{"compound": "monoclinic Ra3Mg2Sb4", "space_group": "C2/m, monoclinic", "system": "Sn_Sb defect (3-fold site), 1 in 16", "method": "DFT (r2SCAN)", "ΔE_sub [eV]": 1.8}
{"compound": "A15 Mo3Si", "system": "Hf_Mo defect, 4.17% Hf", "method": "DFT (r2SCAN)", "N(E) within ~0.4 eV of EF [states/eV per atom]": 0.452}
{"compound": "orthorhombic InGa4AsSb4(100) surface", "space_group": "Imm2, orthorhombic", "system": "4.3 Å film", "method": "hybrid DFT (HSE06)", "calculated lowest direct bandgap [eV]": 1.909}
{"compound": "cubic HfPdZn2", "space_group": "F-43m, cubic", "method": "AM05", "N(E) within ~0.4 eV of EF [states/eV per atom]": 0.402}
{"compound": "La2PbTiO6", "space_group": "R3", "system": "Bi substituting for Pb, 1 in 4", "method": "hybrid DFT (HSE06)", "remark": "doubtful", "calculated largest eigenvalue gap in the neighborhood of the Fermi level [eV]": 1.705}
{"compound": "monoclinic LaRh2CoB", "space_group": "P2/m, monoclinic", "method": "DFT (r2SCAN)", "N(E) within ~0.4 eV of EF [states/eV per atom]": 0.381, "spin polarisation near the Fermi level [%]": -65.20, "largest local magnetic moment (spin contribution) [μ_B]": 1.221}
{"compound": "orthorhombic Zr3Pd4SbPAs2", "space_group": "Fmm2, orthorhombic", "method": "rSCAN", "remark": "doubtful: the result may owe much to the strain of another method's geometry", "calculated bandgap energy [eV]": 0.4}
{"compound": "monoclinic La4AlIn3Se8", "space_group": "Cm, monoclinic", "method": "DFT (r2SCAN)", "mean atomic volume [A^3/atom]": 26}
{"compound": "orthorhombic SrTeO4", "space_group": "Pbcn, orthorhombic", "method": "hybrid DFT (HSE06)", "calculated lowest direct bandgap [eV]": 4.453}
{"compound": "delta-MoN", "space_group": "P63mc", "system": "Ag substituting for Mo (site 1 of 2), 1 in 16", "method": "DFT-PBEsol", "N(E) within ~0.4 eV of EF [states/eV per atom]": 0.444}
{"compound": "trigonal Ga3AlNP3", "space_group": "P3m1, trigonal", "system": "Al_Ga⁰ defect (next to 3 N and 1 P), 32-atom cell", "method": "hybrid DFT (HSE06)", "calculated largest eigenvalue gap in the neighborhood of the Fermi level [eV]": 0.444, "calculated energy of the lowest unoccupied state relative to the highest occupied state [eV]": 0.444}
{"compound": "monoclinic CrCo4", "space_group": "C2/m, monoclinic", "method": "DFT (r2SCAN)", "remark": "doubtful", "length of lattice vector a [Å]": 7.965, "lattice constant b [Å]": 3.521, "length of lattice vector c [Å]": 5.632}
{"compound": "Cu2PSe4", "space_group": "I-42m", "system": "(101) surface, 14.5 Å film", "method": "r²SCAN+SOC", "N(E) within ~0.2 eV of EF [states/eV per atom]": 0.824}
{"compound": "tetragonal ZrCo2As2", "space_group": "P4/nmm, tetragonal", "method": "PBEsol+DMFT", "calculated bandgap energy [eV]": 0.0}
{"compound": "Sc8As3Te3Se", "space_group": "R-3m", "system": "neutral Te interstitial, 30-atom cell", "method": "hybrid DFT (HSE06)", "N(E) within ~0.4 eV of EF [states/eV per atom]": 0.379}
{"compound": "orthorhombic GaAl5N6", "space_group": "Amm2, orthorhombic", "system": "V_N⁰ defect (site 2 of 6), 48-atom cell", "method": "SCAN+rVV10", "total magnetization of the cell [μ_B]": 0.999, "largest local magnetic moment (spin contribution) [μ_B]": 0.073}
{"compound": "orthorhombic TiTaNi2Si2", "space_group": "Amm2, orthorhombic", "method": "MS-B86bl", "N(E) within ~0.4 eV of EF [states/eV per atom]": 0.603}
{"compound": "Zn4HfSn3O12", "space_group": "P-1", "method": "DFT (r2SCAN)", "formation energy from the elements [eV/atom]": -2.0}
{"compound": "tetragonal Rb3PtO4", "space_group": "I4/mmm, tetragonal", "system": "V_Rb⁰ defect (4-fold site), 32-atom cell, from the pure elements", "method": "MACE-MPA-0 (machine-learned potential)", "E_form [eV]": 2.4}
{"compound": "rhombohedral YScSe2", "space_group": "R3m, rhombohedral", "method": "DFT (r2SCAN)", "N(E) within ~0.2 eV of EF [states/eV per atom]": 0.297, "mean Fermi speed [10⁵ m/s]": 2.871}
{"compound": "orthorhombic NbMoN2", "space_group": "Pmma, orthorhombic", "system": "V_N⁰ defect (next to 4 Mo and 2 Nb), 32-atom cell, from the pure elements", "method": "PET-MAD-S 1.6 (machine-learned potential)", "E_form [eV]": 2.5}
{"compound": "tetragonal HfVGa", "space_group": "I4/mmm, tetragonal", "system": "W_V defect, 1 in 10", "method": "DFT (r2SCAN)", "length of lattice vector a [Å]": 3.703, "length of lattice vector c [Å]": 14.65, "mean dopant-site bond length (CN = 8) [Å]": 2.658, "atomic volume change ΔΩ/Ω0 [%]": 0.364}
{"compound": "hexagonal LaRu(11-20) surface", "space_group": "P6_3/mmc, hexagonal", "system": "9.7 Å film", "method": "SOGGA", "remark": "doubtful", "N(E) within ~0.2 eV of EF [states/eV per atom]": 0.690}
{"compound": "Mg3In2Ga", "system": "(010)-cut slab, about 14 Å thick ({110} on the underlying tetragonal axes), with Ge for the outermost Ga", "method": "TM", "electron work function [eV]": 3.8}
{"compound": "monoclinic CsRb3Cd2Pb2", "space_group": "Pm, monoclinic", "method": "hybrid DFT (HSE06)", "mass density [g/cm^3]": 4.705, "nearest-neighbor distance averaged over all atoms [Å]": 3.421, "length of lattice vector a [Å]": 7.290, "lattice constant b [Å]": 6.927, "length of lattice vector c [Å]": 7.476, "lattice angle β of the conventional cell [°]": 105.9}
{"compound": "trigonal Sc2Se3", "space_group": "P-3m1, trigonal", "system": "2D sheet, 3 layers", "method": "PET-OMAD-S+D3(BJ) (machine-learned potential)", "cleavage energy Ecl [J/m2]": 0.6}
{"compound": "orthorhombic CrRh2Ni5", "space_group": "Pbam, orthorhombic", "system": "V_Ni⁰ defect (site 3 of 3), 32-atom cell", "method": "DFT (r2SCAN)", "N(E) within ~0.4 eV of EF [states/eV per atom]": 1.280, "spin polarisation near the Fermi level [%]": -5.27, "largest local magnetic moment (spin contribution) [μ_B]": 2.288}
{"compound": "monoclinic PdGeSe4", "space_group": "P2/m, monoclinic", "system": "2D sheet, 1 layer", "method": "MS-B86bl", "remark": "doubtful: it includes the strain energy of another functional's geometry", "formation energy from the elements [eV/atom]": -0.2}
{"compound": "stibnite Sb2S3", "system": "2D sheet, 1 layer", "method": "rev-vdW-DF2", "hole eff. mass (directional harmonic avg.) [m0]": 1.440}
{"compound": "rhombohedral Ni3AuSn6", "space_group": "R-3m, rhombohedral", "method": "DFT-PBEsol", "mean atomic volume [A^3/atom]": 20}
{"compound": "trigonal RbCoBiCl6(11-20) surface", "space_group": "P312, trigonal", "system": "13.4 Å film", "method": "DFT (r2SCAN)", "largest local magnetic moment (spin contribution) [μ_B]": 2.642}
{"compound": "monoclinic Ga7P3Sb4", "space_group": "Cm, monoclinic", "system": "Cd_Ga defect (site 1 of 7), 1 in 21", "method": "DFT-PBEsol", "calculated energy of the lowest unoccupied state relative to the highest occupied state [eV]": 0.000}